{"formula": "F diffusion along the Σ17 (530)[001] symmetric tilt grain boundary in bcc Mo", "xc": "PBEsol", "remark": "the same calculation in r2SCAN missed its lab check", "migration barrier of the interstitial F (along [001]) [eV]": 0.78, "migration barrier of the interstitial F (along [3-50]) [eV]": 1.48}